Simulation summary

Calculations on Zr4MnRh3 (space group P4/mmm) with r²SCAN+rVV10 (remark: doubtful: it includes the strain energy of another functional's geometry) yield a formation energy per atom of -0.62 eV atom⁻¹. In experiments on TlS (I4/mcm), the formation enthalpy is -52.72 kJ/mol (298 K). Calculations on tetragonal TlS (space group I4/mcm) with LDA yield a formation energy per atom of -0.28 eV atom⁻¹. Calculations on In4NPAs2 (space group Pmm2) with r2SCAN yield a formation energy per atom of -0.21 eV atom⁻¹. With LDA, we obtain for GaAlS2Se (space group Cmc21) (remark: doubtful: it includes the strain energy of another functional's geometry) a formation energy per atom of -0.81 eV atom⁻¹.